First-principles data

According to ωB97M-V/C-PCM//B3LYP-D4, cleavage of the Si-Si linkage in the Si:C cluster model SiF3-SiH2CH3 by aqueous HF2⁻ (plus 3 explicit H2O, etchant conc. 1 M, proceeding associatively) (remark: this method missed its lab check) has a free energy of activation ΔG_act (25 °C, max. rise from reactants or any prior minimum) of 88.6 kJ mol⁻¹ and a decadic logarithm of the Eyring–Polanyi rate per bond in s⁻¹ at 25 °C with etchant at 1 mol dm⁻³ of -2.7.

At the PBE0-D3(BJ)/SMD//B3LYP-D4 level, the aqueous oxidation of the Si-H bond of SiH2(SiH3)-H (a cluster model of silicon) by H2O2 with F⁻ (extra explicit H2O: 3, etchant: 1 M and preassociated, oxidation: multistep) (remark: this method missed its lab check) shows a free energy of activation ΔG_act (25 °C, max. rise from reactants or any prior minimum) of 110.3 kJ mol⁻¹ and a log10 of the pseudo-first-order Eyring rate constant per bond in s⁻¹ at 25 °C and 1 mol/L preassociated etchant of -6.5.

At the LC-ωPBE-D3(BJ)/SMD//B3LYP-D4 level, the aqueous oxidation of the Si-H bond of Si(SiH3)F2-H (a cluster model of silicon) by H2O2 with NH3 (3 further explicit waters, etchant at 1 mol/L, its parts already together, multistep oxidation) (remark: this method missed its lab check) shows a ΔG‡ at 25 °C (maximum rise in G from the reactants or any prior on- or off-path minimum) of 99.2 kJ mol⁻¹ and a log10 of the pseudo-first-order Eyring rate constant per bond in s⁻¹ at 25 °C and 1 mol/L preassociated etchant of -4.6.

At the LC-ωPBE-D3(BJ)/SMD//B3LYP-D4 level, the Si-Si oxidation step for Si in HF/H2O2/H2O solution (cluster model: SiHF2-SiH3) (extra explicit H2O: 3, etchant: 1 M and preassociated, oxidation: multistep) (remark: this method missed its lab check) shows a free energy of activation ΔG_act (25 °C, max. rise from reactants or any prior minimum) of 74.9 kJ mol⁻¹ and a log10 of the pseudo-first-order Eyring rate constant per bond in s⁻¹ at 25 °C and 1 mol/L preassociated etchant of -0.3.